compound, symmetry, case, theory, result, observed
half-Heusler yttrium platinum antimonide, -, -, DFT-r2SCAN, shear modulus G 52.8 GPa; tensile modulus 136 GPa; Poisson ratio (ν) 0.29; ρ 9.44 g/cm^3; bulk modulus −V(∂P/∂V) 108 GPa; universal anisotropy 0.00, -
Li₅UO₆, "C2/m, No. 12", -, DFT-HSE06, theoretical single-spin-channel band gap 3.96 eV, -
CsMn(CN)₃, "Fm-3m, No. 225", -, DFT-r2SCAN, reflectance dip wavelength 700 nm; reflectivity at the dip 3 %, -
La₃OsO₇, "Cmcm, No. 63", -, DFT-r2SCAN, energy separation to the next valence band of the same spin 0.00 eV, -
Sr2Ni(SeO3)2Cl2, P21/c, -, r2SCAN+U, bulk/shear modulus ratio 2.08; longitudinal speed of sound 4.71 km s⁻¹; sound velocity vT (shear mode) 2.55 km s⁻¹; Debye velocity 2.84 km s⁻¹; θ_Debye 334 K; κ_min 0.85 W/(m K), -
rokühnite (FeCl₂·2H₂O), -, -, r2SCAN+U+rVV10 shifted to the HSE06 gap, energy at which direct absorption first reaches 1 per micrometre 4.50 eV; theoretical absorption onset energy minus bandgap 0.59 eV; energy at which direct absorption first reaches 10 per micrometre 5.91 eV; coefficient of direct absorption for 589 nm light 0.00 per μm; ideal solar conversion efficiency of a 0.5 micron thick PV cell without phonon-assisted absorption 0.0 %, -
La₃Co₄Ge₄, "C2/m, No. 12", -, DFT-r2SCAN, "plasma frequency 1.72 eV; square root of the mean-square Fermi velocity 2.36 ×10⁵ m/s; ρλ 41.5 ×10⁻¹⁶ Ω m²; ħω_p,min 0.98 eV; max. plasma freq. 2.46 eV; product of resistivity and electron mean free path along the most favourable axis 21.2 ×10⁻¹⁶ Ω m²", -
GdBr₃·6H₂O, "P2/c, No. 13", -, r2SCAN+rVV10, saturation magnetisation μ_0M_s 0.31 T, -
RbNiSbF₆, "P3, No. 143", Sb-121 Moessbauer spectrometry, DFT-r2SCAN, Sb Mössbauer shift δ (w.r.t. InSb) -8.82 mm/s; quadrupole coupling eQV_zz at the Sb site 7.93 mm/s; Sb-site Vzz -18.1 ×10²¹ V/m²; EFG asymmetry (Sb) 0.00, -
Ni₃Pt₂Ga₈, "Cmmm, No. 65", -, DFT-r2SCAN, occupation n_3d per Ni atom 8.9; normalized first moment of the occupied Ni 3d projected density of states about EF -2.32 eV; occupation n_5d per Pt atom 9.0; normalized first moment of the occupied Pt 5d projected density of states about EF -4.16 eV; occupation n_4s per Ga atom 1.1; normalized first moment of the occupied Ga 4s projected density of states about EF -7.25 eV, -
Ag3ZnGa6, P-3m1, -, DFT-r2SCAN, ⟨V_Bader⟩(Ag) 18.1 Å³; ⟨V_Bader⟩(Zn) 15.0 Å³; ⟨V_Bader⟩(Ga) 16.7 Å³, -
tetragonal BiOBr, P4/nmm, -, r2SCAN+rVV10, magnitude of the O quadrupole coupling constant 0.381 MHz; frequency of the uppermost O NQR line 0.114 MHz; Br-site Vzz -5.20 ×10²¹ V/m²; EFG asymmetry (Br) 0.00; magnitude of the Br quadrupole coupling constant 38.8 MHz; frequency of the uppermost Br NQR line 19.4 MHz, -
ZnSc4Se3, Cmmm, -, DFT-r2SCAN, ratio of absorption cross-section to particle volume for a small sphere suspended in water at wavelengths of 400 to 700 nm 27 μm²/μm³; ratio of absorption cross-section to particle volume for a small sphere suspended in water at wavelengths of 700 to 1350 nm 8.8 μm²/μm³, -
Sr₃Pd₂As₄, "C2/m, No. 12", -, DFT-r2SCAN, electronic DOS at the Fermi energy 0.43 per eV per atom, -
KCuHfF₇, "Cmcm, No. 63", -, DFT-r2SCAN, magnitude of the spin contribution to the copper magnetic moment in the presence of SOC 0.75 μB, -
C32H30CoN2O10, P-1, -, r2SCAN+rVV10 shifted to the HSE06 gap, "refractive index for 589 nm light polarised at an angle of 34° to the b-axis 1.60; n (λ = 589 nm, E at 24° to a) 1.67; refractive index at 589 nm at 20° to the c axis 1.76", -
A-site-ordered perovskite SrCu₃Ru₄O₁₂, -, -, DFT-HSE06, theoretical Eg 0.4 eV, -
Rh₄PdGa₃, "P4/mmm, No. 123", -, DFT-r2SCAN, ⟨V_Bader⟩(Rh) 15.8 Å³; ⟨V_Bader⟩(Pd) 14.7 Å³; ⟨V_Bader⟩(Ga) 10.9 Å³, -
ZnH₂Cl₂, "P4₂/mmc, No. 131", -, r2SCAN+rVV10 shifted to the HSE06 gap, n(0) 1.66; ion-clamped dielectric constant 2.76; refractive index n (λ = 589 nm) 1.68; long-wavelength Δn 0.017; 589 nm birefringence 0.019; constringence 46, -
ZnGa₂Sn, "Cmcm, No. 63", -, DFT-r2SCAN, ratio of absorption cross-section to particle volume for a small sphere suspended in water at wavelengths of 400 to 700 nm 3.5 μm²/μm³; ratio of absorption cross-section to particle volume for a small sphere suspended in water at wavelengths of 700 to 1350 nm 1.2 μm²/μm³, -
FeP4O12, P21, -, r2SCAN+U shifted to the HSE06 gap, "refractive index for 589 nm light polarised parallel to the b-axis 0.82; refractive index at 589 nm at 30° to the c axis 1.60; n (λ = 589 nm, E at 20° to a) 1.64", -
SrSn2Bi2, P21/m, -, r2SCAN+rVV10, product of resistivity and electron mean free path along the least favourable axis 47.1 ×10⁻¹⁶ Ω m², -
RuIr₂Zn, "P4/mmm, No. 123", -, DFT-r2SCAN, stiffness matrix element C11 562 GPa; stiffness matrix element C12 108 GPa; stiffness matrix element C13 201 GPa; stiffness matrix element C33 342 GPa; stiffness matrix element C44 144 GPa; stiffness matrix element C66 148 GPa, -
LaYPtCu, "Amm2, No. 38", -, DFT-r2SCAN, occupation n_5d per Pt atom 9.0; normalized first moment of the occupied Pt 5d projected density of states about EF -3.51 eV; occupation n_3d per Cu atom 9.7; normalized first moment of the occupied Cu 3d projected density of states about EF -3.26 eV, -
Ti₂AuZn, "Pmmm, No. 47", -, DFT-r2SCAN, volume per atom 16 A^3/atom, -
Y₂AuGa, "P4/mmm, No. 123", -, DFT-r2SCAN, average partial charge on yttrium by Bader partitioning 1.62 e; average partial charge on gold by Bader partitioning -1.72 e; average partial charge on gallium by Bader partitioning -1.52 e, -
Ti3Cr2Ge3, P63/mcm, -, DFT-r2SCAN, average partial charge on titanium by Bader partitioning 1.11 e; average partial charge on chromium by Bader partitioning 0.53 e; average partial charge on germanium by Bader partitioning -1.46 e, -
cristobalite-type germanium(IV) oxide, "P4₁2₁2, No. 92", -, DFT-r2SCAN, shear modulus G 25.7 GPa; tensile modulus 54.3 GPa; Poisson ratio (ν) 0.06; ρ 3.94 g/cm^3; bulk modulus −V(∂P/∂V) 20.5 GPa; universal anisotropy 1.6, "GeO2 (amorphous): Poisson's ratio 0.192, density 3.63 g/cm³ (290 K); GeO2 (amorphous, glass): Young's modulus 43.3 GPa; GeO2 (amorphous, vitreous): shear modulus 18.9 GPa (77 K); GeO2 (rutile structure, P42/mnm): bulk modulus 257.6 GPa (298 K, adiabatic)"
Pd₂RhSn, "I-4m2, No. 119", -, DFT-r2SCAN, ⟨V_Bader⟩(Pd) 15.7 Å³; ⟨V_Bader⟩(Rh) 16.4 Å³; ⟨V_Bader⟩(Sn) 15.3 Å³, -
NiSi₃, "P2₁/m, No. 11", -, DFT-r2SCAN, interband part of Im ε(ω) at a photon energy of 0.5 eV 59; interband part of Im ε(ω) at a photon energy of 0.75 eV 44; interband part of Im ε(ω) at a photon energy of 1 eV 39; interband part of Im ε(ω) at a photon energy of 1.25 eV 31; interband part of Im ε(ω) at a photon energy of 1.5 eV 24; interband part of Im ε(ω) at a photon energy of 2 eV 23, -
Cs₂TcCl₂F₄, "C2/m, No. 12", -, r2SCAN+rVV10, volume per atom 22 A^3/atom, -
BaAg₆Si₂, "P4/mmm, No. 123", -, DFT-r2SCAN, ratio of absorption cross-section to particle volume for a small sphere suspended in water at wavelengths of 400 to 700 nm 21 μm²/μm³; ratio of absorption cross-section to particle volume for a small sphere suspended in water at wavelengths of 700 to 1350 nm 6.7 μm²/μm³, -